Calculated properties

At the DFT-LDA level, LiAg (R-3m) shows a compression modulus of 62 GPa.
At the PET-OMat-S (machine-learned potential) level, monoclinic Ga2Al4As2PSb3 (Pm) shows a compression modulus of 56 GPa.
At the PET-OMat-S (machine-learned potential) level, monoclinic Be2CdZnTe2Se2 (Cm) shows a compression modulus of 52 GPa.
According to DFT (PBEsol), monoclinic SnSiGe2O8 (P2) has a compression modulus of 237 GPa.
At the MACE-MPA-0 (machine-learned potential) level, rhombohedral ScTaPd2Sn2 (R3m) shows a compression modulus of 120 GPa.
According to MACE-MPA-0 (machine-learned potential), hexagonal HfWN2 (P-6) has a compression modulus of 242 GPa.
At the PET-OMat-S (machine-learned potential) level, trigonal HfZr2N3 (P-3m1) shows a compression modulus of 240 GPa.
At the PET-OMat-S (machine-learned potential) level, FeNiSi4 (R-3m) shows a compression modulus of 144 GPa.
At the PET-OMat-S (machine-learned potential) level, Bi3SbS3Te3 (Cm) shows a compression modulus of 13 GPa.
At the PET-OMat-S (machine-learned potential) level, orthorhombic NbW2MoSi8 (Cmmm) shows a compression modulus of 202 GPa.
At the PET-OMAD-S (machine-learned potential) level, orthorhombic InPbI3 (Cmcm) shows a compression modulus of 19 GPa.
At the PET-MAD-S 1.6 (machine-learned potential) level, tetragonal AgCuSn (I4/mmm) shows a compression modulus of 78 GPa.